Calculated properties

When SrRh2O6 in P-31m is calculated with MS-B86bl, the density of states within about 0.4 eV of the Fermi level is 0.673 states/eV per atom, the spin polarisation near the Fermi level is -0.33 % and the largest spin moment on one atom is 0.251 μB.

When a silver-on-copper substitution (6-fold site) in eta-Ti3Cu3O (1 out of 12) is calculated with PBEsol, the substitution energy is 0.59 eV.

We ran r²SCAN on a silicon-on-arsenic substitution in B4PAsSb2 in R3m (1 out of 4) and found that its calculated widest gap near the Fermi level is 0.568 eV and its calculated gap between filled and empty levels is 0.000 eV.

We ran TM on Sc6Bi3Te2S in C2/m and found that its calculated band gap is 0.00 eV.